Calculated properties

r2SCAN+rVV10 gives one Xe atom in amorphous BN with sp² bonding (at rest in the lowest-energy site of one cell, centered 3.22 Å from the nearest atom of the pristine glass, shortest contact Xe–B 3.23 Å) (remark: the glass is a bond-switching model) a xenon partial charge from Bader analysis of 0.03 e, a maximum atomic displacement of the glass of 0.06 Å and a glass deformation energy E$_{def}$ of 0.01 eV.
r2SCAN+rVV10 predicts that one Xe atom in porous OSG (SiCOH) network of composition Si$_{27}$C$_{18}$O$_{45}$H$_{54}$ with three Si atoms for every two methyl groups (TS geometry at one supercell's bottleneck, centred 2.98 Å from the nearest atom of the empty host, with a closest Xe–H contact of 3.35 Å) (remark: the glass is a bond-switching model) has a xenon partial charge from Bader analysis of 0.01 e, a maximum atomic displacement of the glass of 0.52 Å and a glass deformation energy E$_{def}$ of 0.02 eV.
r2SCAN on r2SCAN+rVV10 geometries gives a Xe atom (in FXe; bonded to F, and to O of the surface) of reacted XeF2 (split into FHOXe (with OH from the slab, with no bond to the surface) and F (on Si)) on SiO$_{2}$(101) (α-cristobalite, single SiOH: 4.9 nm⁻²) (surface coverage 0.61 nm⁻²) (remark: other products may be lower; less sure, as electrons probably drifted into a level that the hole pulls down) a Xe Bader charge (core-hole state, incl. hole charge) of 1.53 e and an extra electrons in the adsorbate's Bader volumes with the core hole relative to the ground state (overestimate of charge transfer) of 0.38.
r2SCAN+rVV10 gives one Xe atom in FSG (SiOF) with 7 at.% F (modeled as Si$_{36}$F$_{8}$O$_{68}$) (one cell's permeation bottleneck, transition state, inside a 10 Si/10 O ring, center 1.17 Å from the nearest original glass atom position, tightest contact 2.80 Å from Xe to F) (remark: the glass is a bond-switching model) a xenon partial charge from Bader analysis of 0.07 e, a maximum atomic displacement of the glass of 2.32 Å and a glass deformation energy E$_{def}$ of 1.25 eV.